DFT results

Calculations on CoF$_2$ (space group Pbcn, orthorhombic) with r2SCAN+U yield a mean Bader charge (Co) of 1.56 e and a mean Bader charge (F) of -0.78 e. Calculations on Ge$_3$N$_2$Sr$_9$ (space group P-3m1, trigonal) with r²SCAN yield a mean Bader charge (Sr) of 1.26 e, a mean Bader charge (Ge) of -2.33 e and a mean Bader charge (N) of -1.99 e. With r²SCAN, we obtain for BaW2P2 (space group I4/mmm) a mean Bader charge (Ba) of 1.32 e, a mean Bader charge (W) of 0.60 e and a mean Bader charge (P) of -1.26 e. With r2SCAN+rVV10, we obtain for Ag$_3$RbTe$_2$ (space group C2/m, monoclinic) a mean Bader charge (Rb) of 0.79 e, a mean Bader charge (Ag) of 0.13 e and a mean Bader charge (Te) of -0.58 e. Calculations on Br$_8$Fe$_2$Rh (space group Cm, monoclinic) with r2SCAN+U+rVV10 yield a mean Bader charge (Fe) of 1.29 e, a mean Bader charge (Rh) of 0.71 e and a mean Bader charge (Br) of -0.41 e. Calculations on AsRu$_6$Ti$_5$ (space group Immm, orthorhombic) with r²SCAN yield a mean Bader charge (Ti) of 1.44 e, a mean Bader charge (Ru) of -1.15 e and a mean Bader charge (As) of -0.32 e. With r²SCAN, we obtain for HNa$_2$O$_4$P (space group P2$_1$/c, monoclinic) a mean Bader charge (Na) of 0.89 e, a mean Bader charge (H) of 0.65 e, a mean Bader charge (P) of 3.85 e and a mean Bader charge (O) of -1.57 e. Calculations on NbO$_4$Ta (space group C2/m, monoclinic) with r²SCAN yield a mean Bader charge (Ta) of 2.91 e, a mean Bader charge (Nb) of 2.07 e and a mean Bader charge (O) of -1.25 e.